DFT results

Crystal & Case & Theory & Remark & Result \\
\hline
amorphous InGaZnO4 of low density (5.24 g/cm³) & O atom (bonded to 1 In, 1 Ga and 2 Zn at 1.90 to 2.15 Å), defect-free, quenched sample 3 & HSE06 on r2SCAN geometries & such values missed their lab check; a learned potential made the glass & electric quadrupole coupling constant C_Q of the O-17 nucleus 1.57 MHz \\
amorphous indium gallium zinc oxide with an atomic ratio of In:Ga:Zn = 2:1:3 & O atom (bonded to 2 In and 1 Zn; to 3 In and 1 Zn without the defect; 2.72 Å from the defect) at an O vacancy (charge 0; the missing O was bonded to 1 In and 2 Zn; nearest metals In at 1.2 Å, Zn at 2.3 Å, Zn at 2.4 Å, In at 3.0 Å and Zn at 3.1 Å) & DFT-r2SCAN & such values missed their lab check; a learned potential made the glass; includes a lasting rearrangement of the glass & electric quadrupole coupling constant C_Q of the O-17 nucleus 6.10 MHz; ηQ 0.37 \\
amorphous indium gallium zinc oxide with an atomic ratio of In:Ga:Zn = 1:3:2 & O atom (bonded to 2 Ga and 1 Zn; 3.65 Å from the defect) (the lower in coupling of 2 such) at interstitial H (charge -1; as H on metal; nearest metals Ga at 1.6 Å, Ga at 2.4 Å, Zn at 2.4 Å, Ga at 2.8 Å and Zn at 2.9 Å) & DFT-r2SCAN & such values missed their lab check; a learned potential made the glass; usually not the lowest form at this charge; includes a lasting rearrangement of the glass & electric quadrupole coupling constant C_Q of the O-17 nucleus 4.54 MHz; ηQ 0.82 \\
amorphous indium gallium zinc oxide with an atomic ratio of In:Ga:Zn = 3:1:2 & O atom (bonded to 1 In and 2 Zn; 3.65 Å from the defect) at an O vacancy holding one H (charge +1; as H on metal; the missing O was bonded to 1 In, 1 Ga and 2 Zn; nearest metals Ga at 1.7 Å, In at 2.2 Å, Zn at 2.9 Å, Zn at 3.0 Å and Zn at 3.0 Å) & DFT-r2SCAN & such values missed their lab check; a learned potential made the glass; includes a lasting rearrangement of the glass & electric quadrupole coupling constant C_Q of the O-17 nucleus 2.46 MHz; ηQ 0.07 \\